With r²SCAN+rVV10//rev-vdW-DF2, we obtain for the reaction Al(CH3)2Cl* → Al(CH3)Cl* + CH3* on Al-terminated θ-CuAl2(001) precovered with 1.1 iPr-amd per nm² (1.83 nm² cell, iPr-amd: N,N'-diisopropylacetamidinate) (remark: the same calculation in rev-vdW-DF2 missed its lab check on clean surfaces' barriers; the clean surface's cell may differ in width) a change in apparent activation energy relative to the clean surface, both measured from the gas phase of 0.08 eV.